DFT results

β-Si3N4 (P63/m), Cr on Si's site, charge +1, spin 1/2, about Cs symmetry, nucleus: N with 3 Si at 1.72 to 1.74 Å, 3.38 Å from the atom with the most spin, mean of 2 alike by r2SCAN on HSE06 geometries => ¹⁴N quadrupole coupling constant e²qQ/h -2.10 MHz, ∫(ρ↑ − ρ↓) dV over the atom's Voronoi cell -0.011 electrons
α-quartz silica (P3_221), N–H complex (N_O–H_i), charge +1, spin 1/2, about C1 symmetry, nucleus: N with 1 H at 1.03 Å and 2 Si at 1.80 to 1.81 Å, part of the defect and with the most spin by r2SCAN on HSE06 geometries => ¹⁴N quadrupole coupling constant e²qQ/h 3.71 MHz, ∫(ρ↑ − ρ↓) dV over the atom's Voronoi cell 0.785 electrons
wurtzite GaN (P63mc), Zn on Ga's site, charge 0, spin 1/2, about Cs symmetry, nucleus: N with 3 Ga at 1.91 to 1.93 Å and 1 Zn at 1.99 Å, 3.32 Å from the atom with the most spin, mean of 2 alike by r2SCAN on HSE06 geometries => ¹⁴N quadrupole coupling constant e²qQ/h -0.84 MHz, ∫(ρ↑ − ρ↓) dV over the atom's Voronoi cell 0.052 electrons
sinoite (disilicon dinitride oxide), antisite N on the O sublattice (NO), charge +1, spin 1, about Cs symmetry, nucleus: N with 3 Si at 1.69 to 1.74 Å, 2.79 Å from the atom with the most spin, mean of 2 alike by r2SCAN on HSE06 geometries (remark: HSE06, which gave the structure, may spread the hole too far) => ¹⁴N quadrupole coupling constant e²qQ/h -1.53 MHz, ∫(ρ↑ − ρ↓) dV over the atom's Voronoi cell 0.062 electrons